DFT results

Q: What does HSE06 on r2SCAN geometries give for a Zn atom (bonded to 4 O; 3.29 Å from the defect) at an O vacancy holding one H (charge +1; as H on metal; the missing O was bonded to 2 In and 1 Ga; nearest metals Ga at 1.8 Å, In at 2.3 Å, In at 2.4 Å, Ga at 3.3 Å and Zn at 3.4 Å) in amorphous InGaZnO4 of low density (4.75 g/cm³) (remark: such values missed their lab check; a learned potential made the glass)?
A: The ⁶⁷Zn C_Q is 34.1 MHz.